Simulation summary

crystal  space group  case  functional  remark  electron effective mass m* [m_0]  experiment
As2SeS2  -  ultrathin sheet, biaxial in-plane strain ε = +2%  PBE  -  1.19  -
NiBrI  R3m  -  PBE  -  1.88  -
K4ZnSb2  C222_1  -  WC  -  0.18  -
antiperovskite Na3OCl  -  (111) plane strained biaxially by +2%, remaining dimensions unchanged  LDA  -  0.35  -
LaSb5O12  R-3m  biaxial ε∥ = +2.4%, (0001) plane  PW91  doubtful  1.07  -
InGaAl2Se6  Cm  (001) plane strained biaxially by +2.4%, remaining dimensions unchanged  PBE  -  0.23  -
YIn2AlN4  I-4m2  -  r2SCAN  -  0.12  -
rhombohedral BaTiO3  -  -1.5% uniaxial strain parallel to [0001]  PBEsol  doubtful  0.85  unstrained BaTiO3 (phase not stated): electron mass = 10 m_e (smallest effective mass, slightly oxygen-deficient)
ScSn2TaO6  Pmm2  -  PBEsol  -  0.33  -
Ga2SeS  P63mc  -1% uniaxial strain along [1-100]  PBEsol+D3  -  0.42  -
KLaZr2O6  P4/mmm  at 5 GPa  PBEsol  -  0.55  -
InAlO3  R32  -1.2% biaxial strain in the (10-10) plane  PBE  -  0.26  -
Pb2ZrTiO6  Pmm2  biaxial ε∥ = -1.2%, (010) plane  PBE  doubtful  1.13  -
Hf2GeSiO8  Pm  -  PW91  -  0.47  -
rhombohedral double perovskite Ba2BiTaO6  -  biaxial ε∥ = +2%, (0001) plane  PBE  -  0.52  -
CdSnO3  R32  pressure: 5 GPa  r2SCAN  -  0.20  -
cubic AlN  F-43m  biaxial ε∥ = -2%, (111) plane  PW91  -  0.37  -
SnSi7Ge8  Cm  (100) plane strained biaxially by +2.4%, remaining dimensions unchanged  GFN1-xTB (tight binding)  doubtful  0.36  -
InGaS2  R3m  -  PBE+D3(BJ)  -  0.17  -
Ta3NbN4O4  Cm  biaxial ε∥ = -1%, (100) plane  GLLB-SC  -  1.61  -
Pb6S5Se  C2/m  -  r2SCAN  doubtful  0.17  -
In2Ga2SSe3  P3m1  -  SCAN  -  0.15  -
GeSb2Se2Te2  -  sheet, -1.5% biaxial strain in its plane  TPSS  -  0.33  -
pyrophanite (MnTiO3)  R-3  strained +2.25% in shear between [1-100] and [11-20]  PBE  doubtful  2.43  -
SnSi2O6  C222  -  PBE  -  0.63  -
In2SeS  P-6m2  -  PBE+D3  -  0.10  -
NaKNiF4  I4mm  -  vdW-DF  doubtful  1.60  -
Cu2InGaO4  P-3m1  -  revPBE  doubtful: the gap is so narrow that the bands may be inverted  0.44  -
ScB5N6  P-62m  lattice fixed to that of AlB5N6  r2SCAN+D3(BJ)  -  0.70  -
HfZrSn2S8  C2/m  -0.5% uniaxial strain along [010]  PBEsol  doubtful: the gap is so narrow that the bands may be inverted  0.18  -
SnSi4C5  R3m  biaxial ε∥ = +2.4%, (11-20) plane  GFN1-xTB (tight binding)  doubtful  0.68  -
MgPb2O3  P4mm  -  LDA  doubtful  0.41  -